First-principles data

With HSE06 hybrid DFT, we obtain for a Si atom (bonded to 3 Si at 2.30 to 2.34 Å; 0.0 Å from the defect's centre; 0.9 Å into the Si from the interface) at a Si dangling bond (backed by three Si, a centre of the Pb family) (charge 0; spin moment 1 μB; 0.9 Å into the Si from the interface) in a stack of Si(001)–SiO₂ interface model 3 (remark: one small model of the interface) an intrinsic-atomic-orbital (IAO) charge of Si (ground state) of -0.08 e.